- a-HfO2 (6.7 OH/nm²), reaction O-H* + Hf(NMe2)4 → O-Hf(NMe2)3* + HNMe2 (Hf(NMe2)4 = tetrakis(dimethylamido)hafnium) at a full inhibitor layer of ethanethiol (bound by EtSH + OH* → C2H5S* + H2O; 3.3 per nm²), less one molecule per cell,, 1.19 nm² cell, gas at 10 Pa: transition-state theory on optB88-vdW//r2SCAN+rVV10 (remark: not checked against measurements; an unconfirmed saddle; one patch of a glass that a learned potential made; the separated products may be too high; with estimated vibrations) base-10 logarithm of the per-site net rate in s⁻¹ at 150 °C, assuming no competing reactions 4.1, base-10 logarithm of the per-site net rate in s⁻¹ at 250 °C, assuming no competing reactions 4.1, base-10 logarithm of the per-site net rate in s⁻¹ at 350 °C, assuming no competing reactions 4.0
- clean Mo(110) surface, reaction Mo(NtBu)2(NMe2)2 → Mo(NtBu)(NMe2)2* + NtBu* (Mo(NtBu)2(NMe2)2 = bis(tert-butylimido)bis(dimethylamido)molybdenum) at a full inhibitor layer of butanethiol (bound by BuSH → C4H9S* + ½ H2; 5.9 per nm²), 1.54 nm² cell, gas at 10 Pa: transition-state theory on r2SCAN+rVV10 (remark: not checked against measurements; a surface atom is drawn up, over an unknown barrier; from a constrained structure, not a true saddle; the final products' energy is unknown; the top may be a constrained point on the way into the layer; with estimated vibrations) base-10 logarithm of the per-site net rate in s⁻¹ at 150 °C, assuming no competing reactions -104.5, base-10 logarithm of the per-site net rate in s⁻¹ at 250 °C, assuming no competing reactions -85.7, base-10 logarithm of the per-site net rate in s⁻¹ at 350 °C, assuming no competing reactions -73.0
- model native oxide of Cu: Cu2O(100), bridging OH coverage 5.6 per nm², reaction [C4H9O3P]H* + HfCl4 → [C4H9O3P]HfCl3* + HCl at a full inhibitor layer of butylphosphonic acid (bound by BuPO3H2 + OH* → PC4H10O3* + H2O; 5.6 per nm²), 1.43 nm² cell, gas at 10 Pa: transition-state theory on HSE06-D3(BJ)//r2SCAN+rVV10 (remark: not checked against measurements; from a constrained structure, not a true saddle; the final products' energy is unknown; with estimated vibrations) base-10 logarithm of the per-site net rate in s⁻¹ at 150 °C, assuming no competing reactions -48.8, base-10 logarithm of the per-site net rate in s⁻¹ at 250 °C, assuming no competing reactions -39.5, base-10 logarithm of the per-site net rate in s⁻¹ at 350 °C, assuming no competing reactions -33.2
- bare TiN(100), reaction Mo(NtBu)2(NMe2)2 → Mo(NtBu)2(NMe2)* + NMe2* (Mo(NtBu)2(NMe2)2 = bis(tert-butylimido)bis(dimethylamido)molybdenum) at a full inhibitor layer of butanal (bound by butanal → C4H7O* + ½ H2; 5.6 per nm²), less one molecule per cell,, 1.78 nm² cell, gas at 10 Pa: transition-state theory on r2SCAN+rVV10 (remark: not checked against measurements; a product has no bond to the surface, and might desorb; an unconfirmed saddle; the product can fall back, so it assumes a further step that takes 1 s; with estimated vibrations) base-10 logarithm of the per-site net rate in s⁻¹ at 150 °C, assuming no competing reactions -23.2, base-10 logarithm of the per-site net rate in s⁻¹ at 250 °C, assuming no competing reactions -20.9, base-10 logarithm of the per-site net rate in s⁻¹ at 350 °C, assuming no competing reactions -20.5
- amorphous SiO2 with 4.1 OH per nm², reaction Mo(CO)6 → Mo(CO)5* + CO at a full inhibitor layer of pivalic acid (bound by tBuCOOH + OH* → C5H9O2* + H2O; 2.8 per nm²), 1.45 nm² cell, gas at 10 Pa: transition-state theory on optB88-vdW//r2SCAN+rVV10 (remark: not checked against measurements; one patch of a glass that a learned potential made; the slab has a lower form; with estimated vibrations) base-10 logarithm of the per-site net rate in s⁻¹ at 150 °C, assuming no competing reactions -15.9, base-10 logarithm of the per-site net rate in s⁻¹ at 250 °C, assuming no competing reactions -13.0, base-10 logarithm of the per-site net rate in s⁻¹ at 350 °C, assuming no competing reactions -10.9
- amorphous Si2N2O substrate exposing 1.7 NH2, 3.4 OH and 3.4 NH sites per square nanometer, reaction O-[C3H9Si]* + MoO2Cl2 → O-MoOCl2(O[C3H9Si])* at a full inhibitor layer of (dimethylamino)trimethylsilane (bound by SiMe3(NMe2) + H* → SiC3H9* + C2H7N; 2.5 per nm²), 1.18 nm² cell, gas at 10 Pa: transition-state theory on optB88-vdW//r2SCAN+rVV10 (remark: not checked against measurements; its edge-sharing tetrahedra may be unusually reactive; one patch of a glass that a learned potential made; the product can fall back, so it assumes a further step that takes 1 s; the slab has a lower form; with estimated vibrations) base-10 logarithm of the per-site net rate in s⁻¹ at 250 °C, assuming no competing reactions -13.9, base-10 logarithm of the per-site net rate in s⁻¹ at 400 °C, assuming no competing reactions -12.6, base-10 logarithm of the per-site net rate in s⁻¹ at 550 °C, assuming no competing reactions -12.9
- hydroxylated wurtzite ZnO(0001), with 5.6 bridging OH per nm², reaction MoO2Cl2 → MoO2Cl* + Cl*, 1.08 nm² cell, gas at 10 Pa: transition-state theory on optB88-vdW//r2SCAN+rVV10 (remark: r2SCAN+rVV10 missed its lab check on sticking probabilities; a higher saddle may lie on the way; a lower path may exist; includes a rearrangement of the surface; other bonds change too; the polar slab has an unscreened field; the product can fall back, so it assumes a further step that takes 1 s) base-10 logarithm of the per-site net rate in s⁻¹ at 150 °C, assuming no competing reactions 0.2, base-10 logarithm of the per-site net rate in s⁻¹ at 250 °C, assuming no competing reactions 0.3, base-10 logarithm of the per-site net rate in s⁻¹ at 350 °C, assuming no competing reactions 0.3, base-10 logarithm of the per-site net rate in s⁻¹ at 450 °C, assuming no competing reactions 0.3
- a-TiO2 (4.1 OH/nm²), reaction O-H* + HfCp2Cl2 → O-Hf(C5H5)2Cl* + HCl (HfCp2Cl2 = dichlorobis(cyclopentadienyl)hafnium), 1.46 nm² cell, gas at 10 Pa: transition-state theory on optB88-vdW//r2SCAN+rVV10 (remark: r2SCAN+rVV10 missed its lab check on sticking probabilities; a lower path may exist; one patch of a glass that a learned potential made; the saddle covers only part of the step) base-10 logarithm of the per-site net rate in s⁻¹ at 150 °C, assuming no competing reactions 3.9, base-10 logarithm of the per-site net rate in s⁻¹ at 250 °C, assuming no competing reactions 3.9, base-10 logarithm of the per-site net rate in s⁻¹ at 350 °C, assuming no competing reactions 3.1, base-10 logarithm of the per-site net rate in s⁻¹ at 450 °C, assuming no competing reactions 2.4
- clean Cu(100) surface, reaction Hf(NEtMe)4 → C12H31HfN4* + H* (by C-H scission; Hf(NEtMe)4 = tetrakis(ethylmethylamido)hafnium), 1.01 nm² cell, gas at 10 Pa: transition-state theory on optB88-vdW//r2SCAN+rVV10 (remark: r2SCAN+rVV10 missed its lab check on sticking probabilities; assumes that the H is carried off; crowded by its periodic images; with estimated vibrations) base-10 logarithm of the per-site net rate in s⁻¹ at 150 °C, assuming no competing reactions 0.3, base-10 logarithm of the per-site net rate in s⁻¹ at 250 °C, assuming no competing reactions 0.8, base-10 logarithm of the per-site net rate in s⁻¹ at 350 °C, assuming no competing reactions -0.3, base-10 logarithm of the per-site net rate in s⁻¹ at 450 °C, assuming no competing reactions -1.1
- amorphous Si3N4 film surface with NH2 and NH site densities of 4.3 and 4.3 nm⁻², respectively, reaction RuO4 → RuO4* (in which the surface's Si-N bond parts) at a full inhibitor layer of butyltrihydroxysilane (bound by Si(nBu)(OH)3 + NH2* → SiC4H11O3* + NH3; 3.4 per nm²), less one molecule per cell,, 1.16 nm² cell, gas at 10 Pa: transition-state theory on HSE06-D3(BJ)//r2SCAN+rVV10 (remark: not checked against measurements; a structure isn't fully relaxed; from a constrained structure, not a true saddle; its edge-sharing tetrahedra may be unusually reactive; one patch of a glass that a learned potential made; other bonds change too; the final products' energy is unknown; the reference layer relaxed to a lower form; the slab has a lower form; with estimated vibrations) base-10 logarithm of the per-site net rate in s⁻¹ at 150 °C, assuming no competing reactions -30.0, base-10 logarithm of the per-site net rate in s⁻¹ at 250 °C, assuming no competing reactions -24.1, base-10 logarithm of the per-site net rate in s⁻¹ at 350 °C, assuming no competing reactions -20.1
- hydroxylated m-ZrO2(-111) with 4.5 × 10¹⁴ bridging OH/cm², reaction O-H* + Ru(tmm)(CO)3 → O-Ru(CO)3(tmm·H)* (Ru(tmm)(CO)3 = tricarbonyl(trimethylenemethane)ruthenium) at a full inhibitor layer of aniline (bound by aniline + OH* → C6H6N* + H2O; 2.3 per nm²), 1.33 nm² cell, gas at 10 Pa: transition-state theory on optB88-vdW//r2SCAN+rVV10 (remark: not checked against measurements; from a constrained structure, not a true saddle; the product can fall back, so it assumes a further step that takes 1 s; the true top may be higher; with estimated vibrations) base-10 logarithm of the per-site net rate in s⁻¹ at 150 °C, assuming no competing reactions -13.2, base-10 logarithm of the per-site net rate in s⁻¹ at 250 °C, assuming no competing reactions -13.3, base-10 logarithm of the per-site net rate in s⁻¹ at 350 °C, assuming no competing reactions -13.3
- hydroxyl-covered hexagonal La2O3(0001) (OH coverage 10.0 nm⁻²), reaction SiMe3(NMe2) → SiMe3* + NMe2* (with further changes of bonds; SiMe3(NMe2) = (dimethylamino)trimethylsilane), 1.20 nm² cell, gas at 10 Pa: transition-state theory on HSE06-D3(BJ)//r2SCAN+rVV10 (remark: r2SCAN+rVV10 missed its lab check on sticking probabilities; other bonds change too; the slab has a lower form; the surface has many forms, and lower ones may exist; with estimated vibrations) base-10 logarithm of the per-site net rate in s⁻¹ at 150 °C, assuming no competing reactions -5.0, base-10 logarithm of the per-site net rate in s⁻¹ at 250 °C, assuming no competing reactions -4.7, base-10 logarithm of the per-site net rate in s⁻¹ at 350 °C, assuming no competing reactions -4.5, base-10 logarithm of the per-site net rate in s⁻¹ at 450 °C, assuming no competing reactions -4.3